Simulation summary

Calculations on hexagonal Nd2 Si3 Zn1 (space group P6/mmm) with DFT (r2SCAN) yield a modulus of rigidity of 66 GPa and a Young's modulus of 159 GPa.
Calculations on the (211) surface of La3HgN (space group Pm-3m) with DFT (r2SCAN) yield a γ$_{surf}$ of 0.89 J/m^2.
With r²SCAN+rVV10, we obtain for PbGe3Se4 (space group Pm) a calculated density of 6.21 g cm⁻³, an E$_{compound}$ − E$_{competing}$ phases of 45 meV per atom and a cohesive energy of 3.57 eV atom⁻¹.
With r²SCAN+rVV10, we obtain for hexagonal Bi3 Sr5 (space group P6$_{3}$/mcm) a modulus of rigidity of 22 GPa and a Young's modulus of 53 GPa.
Calculations on the (211) surface of Zr4Zn2N (space group Fd-3m) with r²SCAN+rVV10 yield a γ$_{surf}$ of 2.18 J/m^2.
With band alignment in G0W0 (on r²SCAN's bands), we obtain for the orthorhombic O5 Sr2 W1 (001) surface (space group Pnma) (remark: the crystal distorts in a learned potential) an ionization energy (G0W0) of 5.45 eV and a G0W0 electron affinity of 0.53 eV.
With the study of adsorption in HSE06 (starting from r²SCAN's structures), we obtain for the tetragonal Ir2 Na1 Si2 (100) surface (space group I4/mmm) a CO adsorption energy (HSE06) of -2.387 eV.
Calculations on monoclinic calcium pyroniobate (space group P2$_{1}$/c) with hybrid DFT (HSE06) yield a theoretical direct gap E$_{g}$^dir of 5.99 eV.
With r²SCAN+rVV10, we obtain for cubic perovskite SrFeO3 (space group Pm-3m) a cell volume per atom of 11.1 Å³/atom.
Calculations on Fe3Rh3Si2 (space group Pmmm) with DFT (r2SCAN) yield a bulk modulus B$_{0}$ of 219 GPa.
Calculations on trigonal Fe1 Te2 V1 (space group P$\bar{3}$m1) with DFT (r2SCAN) yield a modulus of rigidity of 30 GPa and a Young's modulus of 78 GPa.
With r²SCAN, for its lowest face, we obtain for tetragonal Ca5 In3 (space group I4/mcm) a surface formation energy per unit area of 0.58 J/m^2 and a Φ of 3.07 eV.